DFT results

Calculations on Na8Sb2S9 in P-3m1 with r2SCAN yield a density of 2.12 g/cc and a cohesion energy of 3.05 eV/atom.

With r2SCAN, we obtain for SrPbSn in C2/m a density of 6.86 g/cc, a cohesion energy of 3.13 eV/atom and a D(EF) of 0.519 per eV per atom.

Calculations on BaGe6 in Cmcm with r2SCAN yield a density of 5.89 g/cc, a formation energy ΔEcp relative to the most competing phases of 91 meV per atom, a cohesion energy of 3.80 eV/atom and a D(EF) of 0.31 per eV per atom.

Calculations on Bi4Br3 in P-31m with r2SCAN+rVV10 yield a density of 6.82 g/cc, a cohesion energy of 2.51 eV/atom and a D(EF) of 0.073 per eV per atom.

With r2SCAN+rVV10, we obtain for Y3Hg5 in P-62m a density of 10.75 g/cc, a formation energy ΔEcp relative to the most competing phases of 45 meV per atom, a cohesion energy of 2.60 eV/atom and a D(EF) of 0.62 per eV per atom.

As measured, Lu2CdS4 (Fd-3m) has a density of 5.85 g/cm³ (spinel). Calculations on Lu2CdS4 in Fd-3m with r2SCAN+rVV10 yield a density of 5.87 g/cc, a formation energy ΔEcp relative to the most competing phases of -24 meV per atom and a cohesion energy of 5.18 eV/atom.

When LiAlH4 (P21/c) is measured, the cohesive energy is 1472.7 kJ/mol, or 2.5439 eV per atom (standard enthalpy of atomisation at 298 K). When LiAlH4 (monoclinic, P21/c) is measured, the density is 0.9 g/cm³. Calculations on lithium aluminium hydride in I-4 with r2SCAN yield a density of 0.68 g/cc, a formation energy ΔEcp relative to the most competing phases of 42 meV per atom and a cohesion energy of 2.60 eV/atom.

Experiment gives BaTa2O6 (hexagonal, P6/mmm) a density of 7.65 g/cm³ (experimental density). Calculations on barium metatantalate in P-31m with r2SCAN yield a density of 7.02 g/cc, a formation energy ΔEcp relative to the most competing phases of 17 meV per atom and a cohesion energy of 7.15 eV/atom.

Calculations on ordered K0.75Na0.25Ge in Cmcm with r2SCAN yield a density of 2.91 g/cc, a formation energy ΔEcp relative to the most competing phases of 28 meV per atom and a cohesion energy of 2.65 eV/atom.

With r2SCAN, we obtain for LiSi8 in Cm a density of 2.33 g/cc, a cohesion energy of 4.26 eV/atom and a D(EF) of 0.269 per eV per atom.

With r2SCAN, we obtain for Sr6HgRe12O48 in P422 a density of 4.66 g/cc, a formation energy ΔEcp relative to the most competing phases of 3 meV per atom and a cohesion energy of 5.72 eV/atom.

Calculations on dimolybdenum phosphide in P63/mmc with r2SCAN yield a density of 8.29 g/cc, a formation energy ΔEcp relative to the most competing phases of 165 meV per atom, a cohesion energy of 5.19 eV/atom and a D(EF) of 0.59 per eV per atom.